Calculated properties

Within r2SCAN+rVV10, SnSiC2 (R3m) (in the GeSiC2 lattice) (remark: without LO-TO splitting) is found to have a highest-frequency Γ mode without LO–TO splitting of 1062 1/cm.

intermetallic Ba5Mg (P4/mmm) was studied in GGA-PBEsol (remark: without LO-TO splitting), where its highest-frequency Γ mode without LO–TO splitting equals 160 1/cm.